compound & space group & method & transition-state energy for splitting N2 by a learned potential, which relaxed the structures [eV] & adsorption energy of whole N2 by a learned potential, which relaxed the structures [eV] & energy of N2's fragments side by side by a learned potential, which relaxed the structures [eV] \\
\hline
ZrRhAs(2 1 0) surface & Pnma & PET-MAD & 2.09 & -0.58 & 0.13 \\